Simulation summary

NaInF4 [R-3m] | GGA-PBE | formation energy -2.68 eV per atom
Fe5 La1 [P6/mmm, hexagonal] | LDA | density of states within about 0.2 eV of the Fermi level 1.188 states/eV per atom | spin polarisation near the Fermi level -36.04 % | largest spin moment on one atom 2.308 μB